Computed values

Compound, Space group, Case, Theory, Remark, Surface energy per unit area [J/m²]
witherite (BaCO3), Pnma, (210) surface, r2SCAN, -, 0.46
(100) SrGa2O4 surface, "Ama2, no. 40", -, r2SCAN, -, 1.03
Pb2HgO2(SO4), "P-1, no. 2", (001)-oriented surface, r2SCAN, -, 0.22
(112) Ag2BeSnS4 surface, "I-42m, no. 121", -, r2SCAN+rVV10, may be polar, 0.62
(2-1-13) Ta8Ir surface, "R-3, no. 148", -, r2SCAN, -, 2.69
LiAlGeTe4, I-4, (121) surface, r2SCAN+rVV10, -, 0.51
(211) ordered AgMg2Ga0.875Al0.125Te4 surface, "I-42m, no. 121", -, r2SCAN, -, 0.43
(210) La2HfO5 surface, "Pnma, no. 62", -, r2SCAN, -, 0.84
(20-1) Sr3Zr4V(AsO4)8 surface, "C2, no. 5", -, r2SCAN, -, 0.66
(110) B2 HfRh surface, -, -, r2SCAN, -, 1.56
(010) RbLiMoO4 surface, "Cc, no. 9", -, r2SCAN+rVV10, -, 0.48
ZnSiF6, R-3, (01-12) surface, r2SCAN+rVV10, -, 0.56
(113) Zr2TiO6 surface, "P21/c, no. 14", -, r2SCAN, -, 1.14
Cu2VO3(AsO4), "Cm, no. 8", (010)-oriented surface, r2SCAN+U+rVV10, -, 1.03
(100) Cs2HfO3 surface, "Cmcm, no. 63", -, r2SCAN, -, 0.34
Ca12Ag5In, Immm, (100) surface, r2SCAN, -, 0.59